Calculated properties

* alpha-molybdenum trioxide, on the r2SCAN+rVV10 structure: PBEsol with its own U and V theoretical bandgap energy 2.62 eV [lab value: band gap 2.9 eV (crystalline)]
* BGO (bismuth germanate), on the r2SCAN structure: r²SCAN's gap plus its shift to 300 K, by PBEsol's harmonic phonons, and in part a learned potential's expansion of a structure that it relaxed and DFT didn't theoretical bandgap energy 3.51 eV [lab value: band gap 4.1 eV (eulytite, 298 K, approximate)]